Computed values

| Compound | Space group | Case | Functional | Remark | Result |
|---|---|---|---|---|---|
| Ti (titanium) | P63/mmc, No. 194 | nitrogen interstitial migration, along [001], the slowest diffusion direction | RPBE + harmonic transition-state theory on rescaled r²SCAN geometries and vibrations | the same calculation in r2SCAN missed its lab check on diffusivities | log10 of the diffusivity in m²/s (100 °C) -36.6; log10 of the diffusivity in m²/s (400 °C) -22.9; log10 of the diffusivity in m²/s (800 °C) -16.6; activation energy of diffusion (Arrhenius slope at 400 °C) 2.28 eV; log10 of the diffusion prefactor D0 in m²/s (400 °C) -5.9 |
| dissociation step *Al(CH3)3 → *Al(CH3)2 + *CH3 on Br/Mo(321) with 6.3 Br atoms per nm² already on the surface | - | slab area 1.11 × 10⁻¹⁴ cm² per cell | harmonic transition-state theory on rev-vdW-DF2 | this method missed its lab check on clean surfaces' barriers; an adsorbed state may be short-lived; may be too fast, as any rise to the separated fragments isn't counted | log10 of the forward rate constant in s⁻¹ (200 °C) 11.4; log10 of the forward rate constant in s⁻¹ (300 °C) 11.8; log10 of the forward rate constant in s⁻¹ (400 °C) 12.0 |
| rutile-phase GeO2 (space group P42/mnm) with 2.08% of the O atoms replaced by F (1.5×10²¹ cm⁻³) | - | neutral dopants arranged periodically, fixed undoped r2SCAN cell, without spin-orbit interaction | r²SCAN | not checked against measurements | Fermi level above the conduction band edge 1.261 eV |
| InGaZnO4:I (R3m) at a doping concentration of 7.7×10²⁰ cm⁻³ (1.56% of O replaced) | - | Ga and Zn on distinct layers, neutral supercell dopants, site coordinated by 1 Ga + 3 Zn, host r2SCAN lattice constants, SOC neglected | LAK on r²SCAN geometries | the same calculation in HSE06 missed its lab check | theoretical change in the band gap on doping (between the host-like band edges) 0.027 eV |
| fluorinated β-Ga2O3 (010) surface with an F coverage of 11.6 nm⁻² | - | ligand transfer F* + Si(CH3)3(NMe2) → NMe2* + SiF(CH3)3, which hands NMe2 to a top Ga atom (originally bonded to 3 F and 2 O), periodic surface cell, 1.37 nm² in area | HSE06-D3(BJ)//r²SCAN+rVV10 | r2SCAN+rVV10 missed its lab check on barriers; the surface is metastable, as it has a lower form | activation barrier (from the adsorbed state) 0.97 eV; transition-state energy (relative to the separated reactants) -0.73 eV; reverse barrier (from the adsorbed products) 0.49 eV |
| bare Rh(111) | - | C atom (in C4H10NSi; bonded to 2 H, N and C; one of 2 alike) of reacted SiH3(NEt2) (split into C4H10NSi (on Rh) and 3 × H (on Rh)), coverage 1.01 per nm² | RPBE ΔSCF on r²SCAN+rVV10 geometries | its lab check passed, but had no case like this; other products may be lower; the hole is probably overscreened in this small cell | core-level C 1s binding energy (from the Fermi level, calibrated to one measured line) 285.67 eV |
| CoSi (cobalt monosilicide) | P213, No. 198 | freestanding 0.76-nm-thick (111)-oriented thin film, 12-layer film with dissimilar terminations: Co on top, cut 0.71 Å above the Si layer below it, 3 N/nm² adsorbed as an ordered layer on the top surface | RPBE on rescaled r²SCAN geometries | functionals differ widely on its moments | largest atomic magnetic moment 0.69 μB; lowest atomic magnetic moment (negative if opposed to the largest) -0.02 μB; net sum of the atomic magnetic moments (per 25-atom cell) 5.37 μB |
| the gas-phase reaction AlBr3(py) → AlBr3 + pyridine | - | py: pyridine | a collision-limit estimate on r²SCAN-D4//PBE0-D3(BJ) | not checked against measurements | log10 of an upper bound on the high-pressure rate constant in s⁻¹ (200 °C) 0.4 |
| hexagonal lanthana | - | Zr(La)-H(i) pair, charge -2, atom: Zr with 5 O at 2.06 to 2.22 Å, part of the defect | r²SCAN ΔSCF | such values missed their lab check, which had only other elements | core-level Zr 3d binding-energy shift (relative to Zr on La's site at charge +1) -1.92 eV; initial-state part of the Zr 3d shift (relative to Zr on La's site at charge +1) -1.12 eV; final-state (screening) part of the Zr 3d shift (relative to Zr on La's site at charge +1) -0.80 eV |
| NiSi | Pnma | randomly placed Cu atoms on Ni sites, 6.2 per 100 lattice sites, or 12% of the Ni sites | LDA on PBEsol geometries | - | density of states at the Fermi level 0.30 states/(eV atom) |
| NbSi2 | P6222 | free-standing 0.59 nm diameter [2-1-10] nanowire, 9 atoms per repeat, as Nb3Si6, 300 K, current along the wire | PBEsol + non-self-consistent spin-orbit coupling on rescaled r²SCAN geometries | not checked against measurements; partly reconstructed from the ideal cut; functionals differ widely on its moments | ballistic conductance 2.93 G₀; ballistic conductance per cross-sectional area 0.835 ×10¹⁵ S/m²; ratio to the bulk's ballistic conductance per area 2.32; ratio to the bulk's conductivity (at the same constant relaxation time) 2.02 |
| c-silicon | - | Au(Si)-In(Si) pair, most favourable atomic arrangement for each defect charge | HSE | the spin is unsure | change in formation energy at a hydrostatic volume change of -1.5% (charge 0) 136 meV; change in formation energy at a hydrostatic volume change of +1.5% (charge 0) -134 meV; change in formation energy at -2% biaxial strain in the (001) plane in the most favourable orientation (charge 0) 181 meV; change in formation energy at +2% biaxial strain in the (001) plane in the most favourable orientation (charge 0) -264 meV; change in formation energy at -1% strain under uniaxial stress along [110] in the most favourable orientation (charge 0) 6 meV; change in formation energy at +1% strain under uniaxial stress along [110] in the most favourable orientation (charge 0) -93 meV |
| a-SiO2 (4.1 OH/nm²) | - | etch step (*O)3SiF + HF(g) + iPrOH(g) → (*O)2SiF2 + *OH + CH3(CH(CH3)(OH))(g) (HF breaking the Si-O back bond, with iPrOH as the proton's relay), Si site, starting coordination 1 F (1.58 Å) + 3 O (1.60, 1.61, 1.63 Å), rupture of the 1.61 Å bond, lateral cell area 1.45 nm² | rev-vdW-DF2//r²SCAN+rVV10 | r2SCAN+rVV10 missed its lab check on barriers; a higher saddle may lie on the way; one patch of a glass that a learned potential made; one site of one small amorphous model; the reference surface relaxed to a lower form; the surface is metastable, as it has a lower form | activation barrier (from the adsorbed state) 1.02 eV |
| an extra Hf atom in amorphous Ni60Nb40 | - | relaxed from the largest voids, mean over sites | RPBE on r²SCAN geometries | not checked against measurements; a learned potential made the glass | solution energy (against bulk Hf) 0.55 eV; solution energy at the easiest hop's saddle (against bulk Hf) 2.32 eV |
| Cl-adsorbed GaN(10-10) (θ = 4.1 Cl/nm², initially adsorbate-free surface) | - | periodic surface cell, 0.99 nm² in area | r²SCAN+rVV10 | - | number of broken back bonds in the cell 0 |
| zircon (ZrSiO4) | - | La(Zr) defect, charge 0, spin 1/2, about C1 symmetry, nucleus: Si with 4 O at 1.61 to 1.66 Å, 2.86 Å from the atom with the most spin | DD-PBE0 on HSE06 geometries | the defect's images may have set the spin's place | net spin on the atom (in its Voronoi cell) -0.004 electrons |
| indium gallium oxide (amorphous, 1 In per 2 Ga) | - | O atom (bonded to 1 In and 2 Ga; 2.96 Å from the defect) at an O vacancy holding one H (charge +1; as H on metal; the missing O was bonded to 1 In and 3 Ga; nearest metals Ga at 1.9 Å, Ga at 1.9 Å, Ga at 2.2 Å, In at 2.3 Å and Ga at 3.4 Å) | r²SCAN | such values missed their lab check; a learned potential made the glass; the sign means little, as η is near 1 | quadrupole coupling C_Q of ¹⁷O 4.57 MHz; field-gradient asymmetry η 0.90 |
| Hf-O bond breaking by acid hydrolysis (H3O⁺, aqueous) in the Hf(OH)F2-OHf(OH)3 cluster model of HfO2 | - | explicit solvation by 3 extra waters, 1 molar etchant, hydrolytic mechanism | PBE0-D3(BJ)/SMD//B3LYP-D4 | this method missed its lab check; includes the metal's uptake of water; the metal may hold too few waters; forms with a further bridge, which can be much lower, were left out | Gibbs energy of the reactant complex relative to the separated reactants (25 °C) -116.3 kJ/mol; Gibbs energy of the transition state relative to the separated reactants (Hf-O breaks, 25 °C) -53.5 kJ/mol; Gibbs energy of the product complex relative to the separated reactants (25 °C) -84.6 kJ/mol |
| bare Pt(111) | - | C atom (in C11H10Co2O5; bonded to H, C and Co, and to Pt of the surface) of the adsorbed product of the step CCTBA → CO* + C11H10Co2O5* (CCTBA dissociates at its Co-C bond), coverage 0.94 per nm² | PBEsol ΔSCF on r²SCAN+rVV10 geometries | not checked against measurements; the program warned about the relaxation's electronic state; the product may have lower forms | core-level C 1s binding-energy shift (relative to C bonded to H, C and 2 Co in gaseous CCTBA, after adding the adsorbate-free surface's work function) -0.85 eV |
| amorphous In-Ga-Zn-O (In:Ga:Zn = 1:3:6) | - | In atom (bonded to 6 O; 3.56 Å from the defect) at interstitial H (charge -1; as a hydroxyl; nearest metals Zn at 2.6 Å, Zn at 2.6 Å, Zn at 2.6 Å, Ga at 2.6 Å and Zn at 2.8 Å) | HSE06 on r²SCAN geometries | such values missed their lab check, which had only other elements; a learned potential made the glass; it may ionize in a larger cell; metals trap two of the electrons, and in HSE06 such forms are almost never as stable as charge +1; includes a lasting rearrangement of the glass | quadrupole coupling C_Q of ¹¹⁵In -274 MHz |
| amorphous InGaZnO4 (cooled at 3 K/ps) | - | O atom (neighbours Ga at 1.85 Å (which has 2 O), Zn at 2.00 Å (4 O), In at 2.20 Å (6 O), In at 2.36 Å (6 O); 3.06 Å from the defect) at an O vacancy holding one H (charge 0; as H on metal; the missing O was bonded to 2 In and 1 Ga; nearest metals Ga at 1.7 Å, In at 2.0 Å, In at 2.4 Å, Ga at 3.3 Å and Zn at 3.4 Å) | HSE06 on r²SCAN geometries | a learned potential made the glass; it may ionize in a larger cell; this form is never the stable one in HSE06 | net s spin on the atom (in its PAW sphere) 0.006 electrons; net p spin on the atom (in its PAW sphere) 0.045 electrons |
| GaAs (gallium(III) arsenide) | F-43m, No. 216 | copper on the gallium sublattice at the Ga core of an undissociated 60° perfect dislocation, Burgers vector 1/2⟨110⟩, line along ⟨110⟩, glide plane (111), core structure: glide set, with a 5/7 ring and a single period, one defect per 16.0 Å of line | r²SCAN | this method missed its lab check in Si | binding energy to the dislocation (positive if they attract, Fermi level at mid-gap, charge 0 at the core and -2 in the bulk) 0.65 eV; binding energy to the dislocation (positive if they attract, charge 0) 1.08 eV; binding energy to the dislocation (positive if they attract, charge -1) 0.64 eV; binding energy to the dislocation (positive if they attract, charge -2) 0.68 eV |
| wurtzite aluminum nitride | - | Sc(Al)-V(N) pair, charge -1, spin 1, about Cs symmetry, nucleus: N with 4 Al at 1.87 to 1.93 Å, 3.56 Å from the atom with the most spin, mean of 4 alike | r²SCAN on HSE06 geometries | - | quadrupole coupling eQVzz/h of ¹⁴N -0.16 MHz; net spin on the atom (in its Voronoi cell) 0.058 electrons |
| interstitial H in amorphous In-Sn oxide (In:Sn = 5:1) | - | mean over sites | HSE | a learned potential made the glass; not checked against measurements; some of its traps are shallow in r2SCAN, and may ionise in a larger cell | energy as a hydroxyl beside two trapped electrons less that as a hydride (charge -1) -0.59 eV |
| substitutional Ni on Ti sites at the (113) twin boundary in C54 TiSi2 | - | areal solute density 2.79 atoms/nm², lattice parameters ordered a < b < c | r²SCAN | the solute changed the boundary's structure | shortest Ni-Si distance 2.29 Å; Bader charge of the Ni solute -0.63 e; expansion normal to the boundary, relative to the clean one -0.10 Å |
| Al-doped, O-deficient tetragonal Hf0.25Zr0.75O2 (P42/nmc) with Al on 12.5% of cation sites and compensating vacancies on 3.12% of O sites | - | σ = 0, single SQS configuration, Zr21Hf7Al4O62 | r²SCAN+rVV10 | this method missed its lab check; the tetragonal cell is distorted, and is tetragonal only on average | mean static permittivity (at fixed strain) 25.5; lowest principal static permittivity (at fixed strain) 21.3; middle principal static permittivity (at fixed strain) 26.3; highest principal static permittivity (at fixed strain) 28.9 |
| AlEt3 adsorbed on fluorinated rutile TiO2(110), with 5.2 terminal F and 5.2 bridging F per nm² | - | molecular adsorbate, areal density 0.87 nm⁻² | r²SCAN+rVV10 | the gap nearly closes, so it's sensitive to the cell and method; the surface is metastable, as it has a lower form; at best metastable, as a reacted form is lower in r2SCAN+rVV10 | shortest nonbonded distance from adsorbate Al to surface F 2.94 Å; largest change in Al-C bond length on adsorption 0.032 Å; largest change in C-C bond length on adsorption -0.022 Å |
| bare (111) face of Cu2O | - | surface Cu atom (bonded to 2 H and O, and to C of the adsorbate; 0.7 Å below the adsorbate-free surface's top heavy atom) beside reacted AlEt3 (split into C4H10Al (on Cu and O) and C2H5O (with O from the slab, with no bond to the surface)), adsorbed at an areal density of 0.81/nm² | r²SCAN ΔSCF on r²SCAN+rVV10 geometries | its lab check passed, but had no case like this; another termination may be more stable; the surface is metastable, as it has a lower form; its calibration, in a metal, may not carry over; other products may be lower; less sure for a transition metal in a compound | core-level Cu 2p3/2 binding energy (from the vacuum level of the adsorbate-free surface, calibrated to one measured line) 938.00 eV |
| one molecule of H2S on a freestanding graphene monolayer missing two fused six-membered rings (10 atoms), with one hydrogen atom on each of the 8 pore-edge atoms | - | permeation TS | r²SCAN+rVV10 | a lower path may be missing | distance of its centre of mass from the sheet's mid-plane 0.10 Å; lateral distance of its centre of mass from the defect's centre 0.06 Å; acute angle between the line from the molecule's S to the mean of its H and the sheet's normal 59 degrees; Bader charge of the molecule 0.04 e; shortest distance from the molecule's H to the sheet's H 2.11 Å; shortest distance from the molecule's S to the sheet's H 2.55 Å |
| V_O near the Al2SiO5/GaN(0001) interface | - | interface 1, GaN (0001) (Ga face)/amorphous Al2SiO5, d = 2.6 Å into the Al2SiO5, site bonded to 2 Si atoms | HSE | one site in one model | net spin moment (charge state 0) 0.00 μB; shortest distance across the vacancy, Si-Si (charge state 0) 2.53 Å |
| La–Ce co-doped polar o-phase Hf0.5Zr0.5O2 (Pca2_1) with La on 6.25% and Ce on 3.12% of cation sites, compensated by vacancies on 1.56% of O sites | - | zero stress, one Zr15Hf14La2CeO63 SQS supercell, coherent switching path through the t-phase | GGA-PBEsol | not checked against measurements; the tetragonal structure is distorted | switching barrier 43.4 meV per formula unit; energy of the reversed state relative to the start, with the dopants left in place 30.5 meV per formula unit; spontaneous polarization (half the charge switched along c) 45.5 μC/cm² |
| NaTaO3 crystallized in a perovskite lattice | - | (110) epilayer with 0% biaxial strain, sp. gr. P-1 | GGA-PBEsol | not checked against measurements | lowest zone-center optical phonon (20-atom cell, no LO-TO splitting) 59 cm-1; highest zone-center optical phonon (20-atom cell, no LO-TO splitting) 938 cm-1 |